With ωB97X-D3(BJ), we obtain for gaseous Zr(SiCl3)Cl3⁻ (doublet, anion of: trichloro(trichlorosilyl)zirconium) a lowest Hirshfeld atomic spin population of any monatomic Cl ligand on the central Zr of 0.03 and a highest Hirshfeld spin population ρ_spin of an individual monatomic Cl ligand on the central Zr of 0.06.